[HSE06 on r2SCAN geometries] non-crystalline InGaZnO4, Zn atom (bonded to 4 O; 3.81 Å from the defect) at interstitial H (charge -1; as H on metal; nearest metals Zn at 1.7 Å, Zn at 1.7 Å, Ga at 2.8 Å, Zn at 3.4 Å and Ga at 3.5 Å) (remark: such values missed their lab check; a learned potential made the glass; usually not the lowest form at this charge; includes a lasting rearrangement of the glass): quadrupole coupling C_Q of ⁶⁷Zn = -18.6 MHz